First-principles data

Calculations on N at the Σ19 (116)[1-10] symmetric tilt grain boundary in bcc Mo (1.63 solute atoms per nm²) with r²SCAN (remark: this method missed its lab check) yield a min. E_seg, E(most stable segregation site) − E(most stable site in bulk Mo) of -2.09 eV.